At the rev-vdW-DF2 level, BiScBa2O6 (R-3) shows a calculated largest energy gap near the Fermi level of 1.919 eV and a calculated occupied-unoccupied gap of 1.919 eV.